r²SCAN+D4 gives Tm3N2 (P-3m1) (remark: 4f moments left out) a magnetic moment of 0.00 μ_B/atom.

DFT-r2SCAN predicts that LaCuS2 (P2_1/c) has a magnetic moment of 0.00 μ_B/atom.